First-principles data

Crystal, Space group, Functional, Mean distance from Cr to its 5 nearest neighbours [Å]
triclinic Cr3Os2S8W3, "P1, triclinic", r²SCAN, 2.346